Ca2MgPAs [Cmc21] by r²SCAN -> mean electron mass 0.38 m_e
HfZrPt$_2$S$_6$Se$_2$ [Cm, No. 8] by rVV10 (remark: doubtful) -> mean electron mass 0.60 m_e
TlAl3P4 [P3m1] by DFT-LDA -> mean electron mass 0.38 m_e
NaScOsH$_6$ [F-43m, No. 216] by r2SCAN+rVV10+SOC -> mean electron mass 0.97 m_e